Calculated properties

Formula & Symmetry & System & Functional & Nb magnetic moment in the lowest-energy configuration [Bohr magnetons] & ΔV$_{rel}$ (ground state) [Å^3] & Nearest niobium-aluminum separation in the lowest-energy state [Å] & Nearest niobium-tantalum separation in the lowest-energy state [Å] \\
\hline
Ta2AlC & P63/mmc & Nb migration by the interstitial mechanism & r2SCAN & 0 & 17.2 & 2.81 & 2.90 \\